Compound, System, Method, Remark, WF of the uncoated surface [eV]
bare Nb(110) surface, "ordered monolayer of the carboxylic acid C13H26O2 (R-COOH → RCOO* + ½ H2, R = dodecyl), grafting density 4.34 molecules/nm², 1 per simulation cell", BEEF-vdW on rev-vdW-DF2 geometries, not checked against measurements, 4.68
bare Ti(0001) surface, "ordered monolayer of the thiol C12H26S (R-SH → RS* + ½ H2, R = dodecyl), grafting density 5.39 molecules/nm², 2 per simulation cell", optB88-vdW on rev-vdW-DF2 geometries, not checked against measurements; r2SCAN+rVV10's magnetism here may be an artefact; noisy by about 0.05 eV, 4.58